Computed values

amorphous InGaZnO_x (In/Ga/Zn molar ratio 2/1/1), O atom (bonded to 1 Ga and 2 Zn; to 1 In, 1 Ga and 2 Zn without the defect; 3.62 Å from the defect) at an O vacancy (charge +2; the missing O was bonded to 2 In and 1 Ga; nearest metals In at 2.2 Å, Ga at 2.7 Å, Zn at 2.7 Å, In at 2.7 Å and Zn at 3.0 Å) by LAK on r2SCAN geometries (remark: such values missed their lab check; a learned potential made the glass) => C_Q (e²qQ/h) of ¹⁷O -3.62 MHz
amorphous form of InGaZnO₄, O atom (bonded to 2 In and 1 Ga; to 1 In, 1 Ga and 1 Zn without the defect; 2.58 Å from the defect) at interstitial H (charge -1; as H on metal; nearest metals In at 1.9 Å, Ga at 2.0 Å, Zn at 2.6 Å, Ga at 3.1 Å and Zn at 3.4 Å) by r²SCAN (remark: such values missed their lab check; a learned potential made the glass; usually not the lowest form at this charge) => C_Q (e²qQ/h) of ¹⁷O 4.91 MHz, EFG asymmetry parameter η 0.42
amorphous InGaZnO_x (In/Ga/Zn molar ratio 1/3/2), O atom (bonded to 1 Ga and 2 Zn; 2.44 Å from the defect) at interstitial H (charge -1; as H on metal; nearest metals Ga at 1.5 Å, Zn at 2.5 Å, In at 2.5 Å, Ga at 3.0 Å and Zn at 3.4 Å) by LAK on r2SCAN geometries (remark: such values missed their lab check; a learned potential made the glass; usually not the lowest form at this charge) => C_Q (e²qQ/h) of ¹⁷O 6.43 MHz
amorphous In-Ga-Zn oxide (In:Ga:Zn = 3:1:2), O atom (bonded to 3 In and 1 Zn at 2.09 to 2.16 Å), defect-free, quenched sample 7 by r2SCAN with semicore states (remark: such values missed their lab check; a learned potential made the glass) => C_Q (e²qQ/h) of ¹⁷O 3.01 MHz
amorphous InGaZnO_x (In/Ga/Zn molar ratio 4/1/1), O atom (bonded to 2 In and 1 Ga; 2.55 Å from the defect) at interstitial H (charge -1; as a hydroxyl; nearest metals Ga at 2.3 Å, In at 2.4 Å, In at 2.6 Å, Zn at 2.7 Å and In at 2.7 Å) by LAK on r2SCAN geometries (remark: such values missed their lab check; a learned potential made the glass; metals trap two of the electrons, and in HSE06 such forms are almost never as stable as charge +1; the sign means little, as η is near 1) => C_Q (e²qQ/h) of ¹⁷O -3.27 MHz
amorphous InGaO_x (In/Ga = 2/1), O atom (bonded to 4 In; 2.86 Å from the defect) at interstitial H (charge -1; as a hydroxyl; nearest metals In at 2.5 Å, Ga at 2.5 Å, In at 2.6 Å, In at 2.6 Å and In at 2.9 Å) by LAK on r2SCAN geometries (remark: such values missed their lab check; a learned potential made the glass; it may ionize in a larger cell; metals trap two of the electrons, and in HSE06 such forms are almost never as stable as charge +1; includes a lasting rearrangement of the glass) => C_Q (e²qQ/h) of ¹⁷O -2.60 MHz
amorphous InGaZnO_x (In/Ga/Zn molar ratio 1/4/1), O atom (bonded to 1 In and 2 Ga at 1.83 to 2.14 Å) (the highest in coupling of 3 such), defect-free quenched configuration #2 by HSE06 on r2SCAN geometries (remark: such values missed their lab check; a learned potential made the glass) => C_Q (e²qQ/h) of ¹⁷O 6.61 MHz
amorphous GaZnO_x (Ga/Zn = 1/1), O atom (bonded to 4 Zn; 3.93 Å from the defect) at an O vacancy holding two H (charge +2; as one H on metal and a hydroxyl; the missing O was bonded to 2 Ga and 1 Zn; nearest metals Ga at 1.7 Å, Ga at 2.1 Å, Zn at 2.2 Å, Zn at 3.3 Å and Zn at 3.5 Å) by r²SCAN (remark: such values missed their lab check; a learned potential made the glass) => C_Q (e²qQ/h) of ¹⁷O 1.79 MHz, EFG asymmetry parameter η 0.84
amorphous InGaZnO_x (In/Ga/Zn molar ratio 1/2/1), O atom (bonded to 2 Ga and 1 Zn at 1.84 to 2.05 Å), defect-free quenched configuration #4 by r2SCAN with semicore states (remark: such values missed their lab check; a learned potential made the glass) => C_Q (e²qQ/h) of ¹⁷O 5.10 MHz
amorphous InZnO_x (In/Zn = 1/1), O atom (bonded to 4 Zn; 3.68 Å from the defect) at interstitial H (charge +1; as a hydroxyl; nearest metals Zn at 2.5 Å, Zn at 2.6 Å, Zn at 2.6 Å, Zn at 2.7 Å and Zn at 2.7 Å) by LAK on r2SCAN geometries (remark: such values missed their lab check; a learned potential made the glass; the structure isn't a minimum in HSE06; includes a lasting rearrangement of the glass) => C_Q (e²qQ/h) of ¹⁷O -1.13 MHz
amorphous InGaZnO_x (In/Ga/Zn molar ratio 10/1/1), O atom (bonded to 3 In and 1 Ga; 3.04 Å from the defect) at an O vacancy holding one H (charge +1; as H on metal; the missing O was bonded to 2 In and 1 Ga; nearest metals Ga at 2.0 Å, In at 2.4 Å, In at 2.7 Å, In at 3.1 Å and In at 3.3 Å) by HSE06 on r2SCAN geometries (remark: such values missed their lab check; a learned potential made the glass) => C_Q (e²qQ/h) of ¹⁷O 3.88 MHz
amorphous In-Ga-Zn oxide (In:Ga:Zn = 2:2:1), O atom (bonded to 2 In and 1 Zn; 2.57 Å from the defect) at interstitial H (charge -1; as a hydroxyl; nearest metals Zn at 2.4 Å, Zn at 2.5 Å, In at 2.8 Å, In at 2.9 Å and In at 2.9 Å) by r²SCAN (remark: such values missed their lab check; a learned potential made the glass; metals trap two of the electrons, and in HSE06 such forms are almost never as stable as charge +1; includes a lasting rearrangement of the glass) => C_Q (e²qQ/h) of ¹⁷O 5.70 MHz, EFG asymmetry parameter η 0.44
amorphous Ga-Zn oxide (Ga:Zn = 2:1), O atom (bonded to 4 Ga; to 2 Ga without the defect; 3.82 Å from the defect) at interstitial H (charge -1; as H on metal; nearest metals Ga at 1.6 Å, Ga at 1.9 Å, Ga at 2.6 Å, Zn at 2.7 Å and Zn at 3.2 Å) by HSE06 on r2SCAN geometries (remark: such values missed their lab check; a learned potential made the glass; usually not the lowest form at this charge) => C_Q (e²qQ/h) of ¹⁷O 3.43 MHz
amorphous In-Ga-Zn oxide (In:Ga:Zn = 4:2:3), O atom (bonded to 1 In and 2 Ga; 3.70 Å from the defect) at an O vacancy (charge +2; the missing O was bonded to 1 Ga and 2 Zn; nearest metals Zn at 2.0 Å, Ga at 2.1 Å, Zn at 2.3 Å, In at 3.5 Å and Ga at 3.6 Å) by HSE06 on r2SCAN geometries (remark: such values missed their lab check; a learned potential made the glass) => C_Q (e²qQ/h) of ¹⁷O 4.81 MHz
amorphous InZnO_x (In/Zn = 2/1), O atom (bonded to 2 In and 1 Zn at 1.88 to 2.20 Å), defect-free quenched configuration #1 by r2SCAN with semicore states (remark: such values missed their lab check; a learned potential made the glass) => C_Q (e²qQ/h) of ¹⁷O 4.99 MHz
amorphous InGaZnO_x (In/Ga/Zn molar ratio 2/1/2), O atom (bonded to 2 In, 1 Ga and 1 Zn; 2.92 Å from the defect) at interstitial H (charge -1; as H on metal; nearest metals Zn at 1.8 Å, In at 1.9 Å, Zn at 2.4 Å, In at 3.3 Å and Zn at 3.4 Å) by r²SCAN (remark: such values missed their lab check; a learned potential made the glass; usually not the lowest form at this charge) => C_Q (e²qQ/h) of ¹⁷O -2.00 MHz, EFG asymmetry parameter η 0.37
amorphous In-Ga-Zn oxide (In:Ga:Zn = 1:3:6), O atom (bonded to 1 Ga and 3 Zn; 2.24 Å from the defect) at an O vacancy holding two H (charge 0; as two H on metals; the missing O was bonded to 1 Ga and 3 Zn; nearest metals Ga at 1.9 Å, Zn at 2.0 Å, Zn at 2.0 Å, Zn at 2.3 Å and Ga at 3.4 Å) by LAK on r2SCAN geometries (remark: such values missed their lab check; a learned potential made the glass) => C_Q (e²qQ/h) of ¹⁷O 1.79 MHz
amorphous GaZnO_x (Ga/Zn = 1/5), O atom (bonded to 4 Zn; 3.57 Å from the defect) (the lower in coupling of 2 such) at an O vacancy (charge 0; the missing O was bonded to 4 Zn; nearest metals Zn at 1.5 Å, Zn at 1.7 Å, Zn at 2.0 Å, Zn at 2.1 Å and Zn at 2.8 Å) by r²SCAN (remark: such values missed their lab check; a learned potential made the glass) => C_Q (e²qQ/h) of ¹⁷O -1.33 MHz, EFG asymmetry parameter η 0.19
amorphous In2O3, O atom (bonded to 4 In at 2.10 to 2.44 Å), defect-free, quenched sample 4 by r²SCAN (remark: such values missed their lab check; a learned potential made the glass) => C_Q (e²qQ/h) of ¹⁷O -2.10 MHz, EFG asymmetry parameter η 0.81
amorphous Ga-Zn oxide (Ga:Zn = 1:2), O atom (bonded to 2 Ga and 2 Zn; 2.80 Å from the defect) at interstitial H (charge +1; as a hydroxyl; nearest metals Zn at 2.3 Å, Ga at 2.4 Å, Ga at 2.8 Å, Zn at 3.0 Å and Zn at 3.1 Å) by LAK on r2SCAN geometries (remark: such values missed their lab check; a learned potential made the glass; includes a lasting rearrangement of the glass) => C_Q (e²qQ/h) of ¹⁷O -2.52 MHz
amorphous InGaZnO_x (In/Ga/Zn molar ratio 2/1/3), O atom (bonded to 2 In and 2 Zn; 3.97 Å from the defect) at an O vacancy (charge 0; the missing O was bonded to 1 In and 2 Zn; nearest metals In at 1.2 Å, Zn at 2.3 Å, Zn at 2.4 Å, In at 3.0 Å and Zn at 3.1 Å) by LAK on r2SCAN geometries (remark: such values missed their lab check; a learned potential made the glass; includes a lasting rearrangement of the glass) => C_Q (e²qQ/h) of ¹⁷O 2.18 MHz
amorphous In-Ga-Zn oxide (In:Ga:Zn = 1:1:2), O atom (bonded to 1 In and 3 Zn at 1.92 to 2.28 Å), defect-free, quenched sample 2 by r²SCAN (remark: such values missed their lab check; a learned potential made the glass) => C_Q (e²qQ/h) of ¹⁷O -1.79 MHz, EFG asymmetry parameter η 0.80
amorphous Ga2O3, O atom (bonded to 3 Ga; 2.91 Å from the defect) at interstitial H (charge +1; as a hydroxyl; nearest metals Ga at 2.5 Å, Ga at 2.7 Å, Ga at 2.8 Å, Ga at 2.8 Å and Ga at 2.8 Å) by r²SCAN (remark: such values missed their lab check; a learned potential made the glass) => C_Q (e²qQ/h) of ¹⁷O 4.95 MHz, EFG asymmetry parameter η 0.25
amorphous In-Ga-Zn oxide (In:Ga:Zn = 5:1:3), O atom (bonded to 3 In and 1 Zn at 2.00 to 2.16 Å), defect-free, quenched sample 1 by r2SCAN with semicore states (remark: such values missed their lab check; a learned potential made the glass) => C_Q (e²qQ/h) of ¹⁷O -1.33 MHz
amorphous InGaZnO_x (In/Ga/Zn molar ratio 2/3/1), O atom (bonded to 1 In and 2 Ga; 2.65 Å from the defect) at an O vacancy holding two H (charge 0; as two H on metals; the missing O was bonded to 1 In and 2 Ga; nearest metals Ga at 1.8 Å, In at 2.1 Å, Ga at 2.5 Å, Zn at 3.3 Å and Ga at 3.4 Å) by r²SCAN (remark: such values missed their lab check; a learned potential made the glass) => C_Q (e²qQ/h) of ¹⁷O 4.86 MHz, EFG asymmetry parameter η 0.55
amorphous In-Ga oxide (In:Ga = 3:1), O atom (bonded to 1 In and 2 Ga at 1.85 to 2.20 Å), defect-free, quenched sample 3 by LAK on r2SCAN geometries (remark: such values missed their lab check; a learned potential made the glass) => C_Q (e²qQ/h) of ¹⁷O 4.22 MHz
amorphous In-Ga oxide (In:Ga = 1:2), O atom (bonded to 2 In and 2 Ga; 3.50 Å from the defect) at interstitial H (charge -1; as H on metal; nearest metals Ga at 1.5 Å, In at 3.0 Å, In at 3.0 Å, Ga at 3.1 Å and Ga at 3.2 Å) by HSE06 on r2SCAN geometries (remark: such values missed their lab check; a learned potential made the glass; usually not the lowest form at this charge) => C_Q (e²qQ/h) of ¹⁷O -2.94 MHz